At the r²SCAN level, Rb3LaV2O8 (P21/m) shows an average Rb Bader charge of 0.86 e, an average La Bader charge of 2.24 e, an average V Bader charge of 2.21 e and an average O Bader charge of -1.16 e.
According to r²SCAN+rVV10, Zr3Te2 (I4/mmm) has an average Zr Bader charge of 0.75 e and an average Te Bader charge of -1.12 e.